Crystal; Symmetry; System; Functional; Remark; Result
gaseous Cr(acac)⁺; -; quintet, cation of: (acetylacetonato)chromium; ωB97X-D3(BJ); -; "center-to-ligand Cr-O separation 1.855 angstrom; O–Cr–O interatomic angle 96 deg"
alpha-Al2O3; -; complex formed by the H interstitial and N incorporated on the O sublattice (H(i)–N(O)), charge -1, spin 1/2, about C1 symmetry, nucleus: O with 4 Al at 1.87 to 1.99 Å and 1 H at 2.04 Å, 2.04 Å from the atom with the most spin; PBEsol on HSE06 geometries; this charge is never the stable one; "¹⁷O isotropic hyperfine coupling constant -37.6 MHz; uniaxial hyperfine constant b of the oxygen-17 nucleus (A∥ = a + 2b) -9.43 MHz; ¹⁷O NQCC 2.07 MHz; spin density integrated over the atom's Voronoi cell 0.055 electrons"
an isolated pair of neutral N and Ca atoms; -; lowest electronic state found, spin-unrestricted; scalar-relativistic r²SCAN; -; "⟨S²⟩ value at R = 0.35 Å 0.75; ⟨S²⟩ value at R = 0.4 Å 0.75; ⟨S²⟩ value at R = 0.45 Å 0.75; ⟨S²⟩ value at R = 0.6 Å 0.75; ⟨S²⟩ value at R = 0.7 Å 0.75; ⟨S²⟩ value at R = 0.8 Å 0.75"
reaction of adsorbed cyclo[CCHCH(O)CHCH] with adsorbed O to adsorbed cyclo[CCCH(O)CHCH] and OH on Ru(10-11); -; -; r²SCAN+rVV10//rev-vdW-DF2; "the same calculation in rev-vdW-DF2 missed its lab check; the barrier may be too low, as DFT didn't follow the whole path"; ETS − EIS, with the reactants adsorbed separately as the initial state 1.75 eV
Pd; Fm-3m; vacancy-trapped sulfur, exposed to S2 gas at 1 bar, equilibrium vacancy population, compound formation suppressed; PBEsol on rescaled r²SCAN geometries; "not checked against measurements; run without spin, though r2SCAN would give the crystal moments; beyond the dilute limit, so only a formal value"; "base-10 logarithm of the solid solubility of sulfur at 100 °C in atoms per matrix atom 7.7; base-10 logarithm of the solid solubility of sulfur at 400 °C in atoms per matrix atom 2.7; base-10 logarithm of the solid solubility of sulfur at 800 °C in atoms per matrix atom 0.5"
thermal ALD of CoSi on Co/Si-terminated CoSi(100) from CoCl2, then SiH3Cl; -; doses: 10 Pa for 2 s then 100 Pa for 10 s, with 5 s purges; a mean-field microkinetic model on RPBE//rev-vdW-DF2 (worse than guessing on published processes); "this model missed its lab check; growth from the precursor alone may be false; some by-products' volatility is assumed; self-limited growth, off the film's composition; the amount may depend on the film's assumed reach"; "net growth per cycle of cobalt at a deposition temperature of 200 °C 20 atoms/nm²; net growth per cycle of silicon at a deposition temperature of 200 °C 40 atoms/nm²; net growth per cycle of cobalt at a deposition temperature of 300 °C 27 atoms/nm²; net growth per cycle of silicon at a deposition temperature of 300 °C 54 atoms/nm²; net growth per cycle of cobalt at a deposition temperature of 400 °C 26 atoms/nm²; net growth per cycle of silicon at a deposition temperature of 400 °C 53 atoms/nm²"
ferroelectric Pca2_1 HfO2(001) film sandwiched between C-terminated TaC(111) electrodes under short-circuit conditions; -; 8 cation planes thick, rock-salt TaC strained to fit the film, single domain, polarization counted from cubic fluorite; TASK on r²SCAN+rVV10 geometries; "not checked against measurements; an electrode reconstructed; an interface reacted"; electric field in the film perpendicular to the interfaces (positive in the polarisation direction) 3.0 MV/cm
AsIn; F-43m; 30° Shockley partials, Burgers vector 1/6⟨112⟩, line along ⟨110⟩, glide plane (111), core structure: glide set, with its core atoms paired along the line, dipole array with cores 21 Å apart; DFT-r2SCAN; "not checked against measurements; the cell has little or no gap, so it may not be converged"; "most acute bond angle at the arsenic core 90 deg; max. bond angle, As dislocation core 125 deg"
Sb–Ta pair (neutral atoms, isolated); -; lowest electronic state located, positive if the negative end points away from Ta; scalar-relativistic r²SCAN; -; "dipole moment at R = 0.4 Å 0.59 D; dipole moment at R = 0.45 Å 3.06 D; dipole moment at R = 0.5 Å 1.66 D; dipole moment at R = 0.6 Å 5.80 D; dipole moment at R = 0.7 Å 5.47 D; dipole moment at R = 0.8 Å 5.10 D"
the gas-phase dissociation 1-C4F8⁻ → C2F5⁻ + C2F3; -; parent molecule: octafluoro-1-butene; ωB97M-V//ωB97X-D3(BJ); not checked against measurements; reaction energy for dissociation at 0 K 3.08 eV
gas-phase reaction Ru(tmm)(CO)3 → Ru(tmm)(CO)2 + CO; -; tmm: trimethylenemethane; rev-vdW-DF2//PBE0-D3(BJ); the same calculation in ωB97M-V missed its lab check; enthalpy of reaction at 298 K 195.7 kJ mol⁻¹
B-O5Ta2; C2/c; Si interstitial (Si(i)); DFT-HSE06; this charge state isn't settled; "dNN(Si–O) at q = +4 1.75 angstrom; dNN(Si–O) at q = +3 1.74 angstrom"
gaseous Hf(EtCp)(NMe2)2; -; name: bis(dimethylamido)(ethylcyclopentadienyl)hafnium; ωB97X-D3(BJ); -; zero-point energy 8.300 eV
non-crystalline In–Ga–Zn oxide with [In]:[Ga]:[Zn] = 5:1:6; -; O atom (bonded to 2 In, 1 Ga and 1 Zn at 1.93 to 2.20 Å), undefected host, quenched structure no. 1; DFT-r2SCAN; "such values missed their lab check; a learned potential made the glass"; "¹⁷O quadrupole coupling constant (C_Q) 1.84 MHz; electric field gradient asymmetry parameter 0.87"
an interstitial O2 molecule in amorphous Ga-Zn oxide (Ga:Zn = 1:2); -; at a site beside a void where it rests at charge 0 as a triplet O2 molecule, with O bonded to no metal, and O bonded to no metal; DD-PBE0; "a learned potential made the glass; not checked against measurements, and a related check on crystals missed; one site in one model; includes a lasting rearrangement of the glass"; effective electron correlation energy (U) -0.29 eV
the first intermediate in the aqueous cleavage of the Si-H bond of Si(OSiH3)2(SiH3)-H (a cluster model of silicon's native oxide) by HF2⁻; -; "3 further explicit waters, etchant at 1 mol/L, associative path; at this point: adduct"; B3LYP-D4/C-PCM; -; distance between the central Si and the leaving H 1.481 angstrom
amorphous In-Ga-Zn oxide (In:Ga:Zn = 3:1:1); -; O atom (neighbours Ga at 1.87 Å (which has 4 O), In at 2.13 Å (5 O), In at 2.16 Å (5 O)), defect-free, quenched sample 4, 1 eV broadening, energy scale calibrated to ZnO's measured peak; r²SCAN with half a core hole; "such values missed their lab check; a learned potential made the glass"; "onset energy of the oxygen K-edge NEXAFS spectrum at the 0.25 Mb level 531.98 eV; E_centroid (O K-edge XAS, 528–548 eV) 538.82 eV; O K-edge XAS peak position (1st of 4 peaks) 534.6 eV; O K-edge photoabsorption peak location (no. 2 of 4) 536.0 eV; energy of the 3rd of 4 peaks in the O K-edge XAS spectrum 540.5 eV; photon energy of the 4th of 4 absorption maxima at the oxygen K edge 546.8 eV"
Si; -; complex formed by the N interstitial and a substitutional Ge impurity (N(i)–Ge(Si)), charge 0, spin 1/2, about Cs symmetry, nucleus: Si with 1 N at 1.77 Å and 4 Si at 2.33 to 2.66 Å, 2.66 Å from the atom with the most spin; r²SCAN on HSE06 geometries; -; spin density integrated over the atom's Voronoi cell 0.022 electrons
initially bare Al(110), after adsorbing 4.4 S per nm²; -; reaction S(g) → S(surface), 0.90 nm² cell; r²SCAN+rVV10; "this method missed its lab check; a rebuilt layer, which a real surface needn't reach"; integral reaction energy at this coverage, averaged from zero coverage -5.12 eV
atomic Br adsorbed on Si-terminated C49-TiSi2(021) (axes a < c < b); -; -; RPBE//rev-vdW-DF2; the same calculation in rev-vdW-DF2 missed its lab check; "chemisorption or physisorption energy (negative if bound) -2.72 eV; formation energy (reference species: HBr(g), H2(g)) -1.13 eV"
Cr on B's site in free-standing monolayer h-BN; -; -; rev-vdW-DF2; -; charge state with the lowest formation energy at midgap EF 0.00 e
AlCu; C2/m; Co incorporated on the Cu sublattice (Co(Cu)), Cu site, Wyckoff position 4i, nearest neighbor Al at 2.49 Å, β = 125°; PBEsol + defect scattering theory; not checked against measurements; Δρ0,avg/c in the dilute limit 4.93 μΩ cm per at.%
β-N4Si3; -; Os incorporated on the Si sublattice (Os(Si)), μ_tot(q = -1) = 1 μB, μ_tot(q = -2) = 0 μB, q = -1 in a metastable atomic configuration; HISS; "one charge is never the lowest (negative U); the spin is unsure; such values missed their lab check"; "vertical emission energy for recombination of a conduction band electron with the defect in charge state -1 3.35 eV; vertical optical ionization energy, electron to the conduction band, initial charge state -2 5.06 eV; vertical photoluminescence energy for hole capture at charge -2 1.57 eV; vertical optical ionization energy, hole to the valence band, initial charge state -1 3.27 eV"
BH3 on an a-SiO2 surface with an OH density of 4.1 nm⁻²; -; molecularly adsorbed at 0.69 per nm²; r²SCAN+rVV10; "this method missed its lab check; one small patch, and a learned potential made the glass; the surface is metastable, as it has a lower form; at best metastable, as a reacted form is lower in r2SCAN+rVV10"; binding energy relative to ½ B2H6 (negative = more stable than ½ B2H6) 0.05 eV
O vacancy near the SiO2/strained-Si0.75Ge0.25(001) interface, strain set by Si; -; in Si0.75Ge0.25, 0.2 Å from interface 2, bonded to 2 Si atoms; DFT-HSE06; "one site in one model; a charge may be bound only by the small cell; this method missed its lab check"; effective U for charge state +1 0.03 eV
Al(CH3)2(a) + RhF6(a) → Al(CH3)2F(a) + RhF5(a) on a Rh(111) surface; -; -; rev-vdW-DF2; this method puts whole depositions too far uphill; reaction energy relative to isolated adsorbed species, without coadsorbate interactions -2.58 eV
tetragonal SrTiO3; I4/mcm; Cu on Ti's site, charge -1, spin 1, about C1 symmetry, nucleus: O with 2 Ti at 1.97 Å and 2 Sr at 2.67 to 2.73 Å, 5.84 Å from the atom with the most spin; PBEsol on HSE06 geometries; some of the distortion may be the host's own; "¹⁷O isotropic hyperfine coupling constant -2.76 MHz; uniaxial hyperfine constant b of the oxygen-17 nucleus (A∥ = a + 2b) -1.10 MHz; ¹⁷O NQCC -0.94 MHz; spin density integrated over the atom's Voronoi cell 0.013 electrons"
the aqueous cleavage of the Si-H bond of Si(SiH3)2F-H (a cluster model of silicon) by OH⁻; -; 3 further explicit waters, etchant at 1 mol/L, associative path; B3LYP-D4/C-PCM; this method missed its lab check; Gibbs free energy increase at 25 °C between the two points that define the ωB97M-V barrier 44.7 kJ mol⁻¹
polar orthorhombic (Pca21) HfO2 with La on 6.25% of the cation sites and Ta on 6.25% of the cation sites; -; mechanically free, single SQS configuration Hf28La2Ta2O64, uniform polarization flip, spacer layers turn polar and polar layers turn into spacers; r²SCAN+rVV10; -; "mean anion displacement relative to the cations 0.566 angstrom; path-averaged Z* per anion -1.95 e"
CH3CCCCH3/Mo(110) adsorption system; -; -; optB88-vdW//rev-vdW-DF2; the same calculation in rev-vdW-DF2 missed its lab check; formation energy (reference species: CH4(g), H2(g)) 3.04 eV
Y–Lu pair (neutral atoms, isolated); -; lowest-energy electronic solution found, vs. two non-interacting atoms; scalar-relativistic PBE0; not checked against measurements; "E_int at R = 2.4 Å -0.365 eV; E_int at R = 2.6 Å -1.038 eV"
SiF/Ti5Si3(0001) with mixed Si/Ti termination; -; -; rev-vdW-DF2; "this method missed its lab check; the program warned about an electronic state"; ΔE_form with HF, SiH4 and H2 gases as the energy reference -1.82 eV